[r2SCAN+D4+SOC] La6NSe3S2 in C2/m, monoclinic, (010) slab, 6.1 Å film (remark: doubtful: it includes the strain energy of another functional's geometry): surface formation energy = 1.04 J m⁻²
[r2SCAN] SnIn5 in R32, rhombohedral, (10-10) slab, 4.9 Å film (remark: doubtful: it includes the strain energy of another functional's geometry): surface formation energy = 0.34 J m⁻²
[MACE-MPA-0 (machine-learned potential)] Fe2ScYCGe2 in Cm, monoclinic, (010) slab, 9.6 Å film: surface formation energy = 1.68 J m⁻²
[HSE06] Ga2Au2MgSr in P-3m1, trigonal, (10-10) slab, 15.4 Å film (remark: doubtful: it includes the strain energy of another functional's geometry): surface formation energy = 1.12 J m⁻²
[PET-MAD-S 1.6 (machine-learned potential)] In4AgY5 in P4/mmm, tetragonal, (101) slab, 10.5 Å film: surface formation energy = 1.26 J m⁻²
[SevenNet-l3i5 (machine-learned potential)] ilmenite-type zinc metatitanate, (10-11) slab, 8.4 Å film: surface formation energy = 0.91 J m⁻²
[r2SCAN] PtMn3 in Pm-3m, cubic, (111) slab, 6.2 Å film (remark: doubtful: it includes the strain energy of another functional's geometry): surface formation energy = 1.36 J m⁻²
[LDA] Ag2Pd in I4/mmm, tetragonal, (001) slab, 11.8 Å film: surface formation energy = 1.36 J m⁻²
[HSE06] CoZr3Ge2 in Pnma, orthorhombic, (100) slab, 5.3 Å film (remark: doubtful: it includes the strain energy of another functional's geometry): surface formation energy = 1.88 J m⁻²
[HSE12s] digallium tetraiodide (GaI2) in C2, monoclinic, (100) slab, 20.6 Å film (remark: doubtful: it includes the strain energy of another functional's geometry): surface formation energy = 0.03 J m⁻²
[PBEsol] Y2Sb in P4/nmm, tetragonal, (100) slab, 11.0 Å film: surface formation energy = 1.11 J m⁻²
[HSE12] MoV2Nb in P4/mmm, tetragonal, (110) slab, 8.7 Å film (remark: doubtful: it includes the strain energy of another functional's geometry): surface formation energy = 2.62 J m⁻²
[SevenNet-0 (machine-learned potential)] Pd5Se in C2/m, monoclinic, (010) slab, 10.8 Å film: surface formation energy = 0.83 J m⁻²
[LDA] YMn4Si2 in Cmmm, (110) surface, 14.7 Å film (remark: doubtful: it includes the strain energy of another functional's geometry): surface formation energy = 2.81 J m⁻²
[r2SCAN+rVV10] SrCoAsO6 in P312, (11-20) surface, 4.9 Å film: surface formation energy = 0.78 J m⁻²
[TM] monoclinic hafnium(IV) oxide in P2_1/c, monoclinic, (110) slab, 7.2 Å film (remark: doubtful: it includes the strain energy of another functional's geometry): surface formation energy = 1.61 J m⁻²
[r2SCAN] Ga3Ti2 in P4/m, tetragonal, (110) slab, 8.8 Å film: surface formation energy = 2.13 J m⁻²
[PET-MAD-S 1.6 (machine-learned potential)] 9R Li in R-3m, (0001) surface, 14.9 Å film: surface formation energy = 0.52 J m⁻²
[PET-OMAD-S (machine-learned potential)] AlPt5 in C2/m, monoclinic, (100) slab, 11.5 Å film: surface formation energy = 1.73 J m⁻²
[HSE06] Ag2SrSbAs in P4/nmm, tetragonal, (100) slab, 6.9 Å film (remark: doubtful: it includes the strain energy of another functional's geometry): surface formation energy = 0.59 J m⁻²
[HSE06] Al3PdRh2Zr3 in P-62m, hexagonal, (10-10) slab, 12.3 Å film (remark: doubtful: it includes the strain energy of another functional's geometry): surface formation energy = 2.20 J m⁻²
[PET-OMAD-S (machine-learned potential)] Ru4Mo3W in P-6m2, hexagonal, (11-20) slab, 6.9 Å film: surface formation energy = 2.94 J m⁻²
[vdW-DF-cx] Ni2YSiP in I4mm, tetragonal, (100) slab, 3.9 Å film: surface formation energy = 2.12 J m⁻²
[optB88-vdW] Ga2Zn2SrBa2 in R-3m, rhombohedral, (11-20) slab, 9.0 Å film (remark: doubtful: it includes the strain energy of another functional's geometry): surface formation energy = 0.64 J m⁻²
[r2SCAN+SOC] Sr2N2Cl in C2/c, (010) surface, 6.1 Å film (remark: doubtful: it includes the strain energy of another functional's geometry): surface formation energy = 0.71 J m⁻²
[r2SCAN] Ir3Ti2Ca in P4/mmm, tetragonal, (110) slab, 8.6 Å film: surface formation energy = 1.85 J m⁻²
[mBEEF] HfTaAu in P4/nmm, (100) surface, 8.6 Å film (remark: doubtful: it includes the strain energy of another functional's geometry): surface formation energy = 2.09 J m⁻²
[MACE-MPA-0 (machine-learned potential)] AlCoTi in Cmcm, orthorhombic, (100) slab, 7.7 Å film: surface formation energy = 2.05 J m⁻²
[r2SCAN] CuYSrS3 in P2_1/m, monoclinic, (010) slab, 3.9 Å film: surface formation energy = 0.70 J m⁻²
[r2SCAN] TaSn2 in Fddd, (100) surface, 8.4 Å film: surface formation energy = 1.43 J m⁻²
[r2SCAN+rVV10] AgKC2 in P4/mmm, tetragonal, (110) slab, 6.0 Å film: surface formation energy = 0.24 J m⁻²
[r2SCAN] Au2ZnAl2 in Pmmn, (100) surface, 10.7 Å film: surface formation energy = 1.09 J m⁻²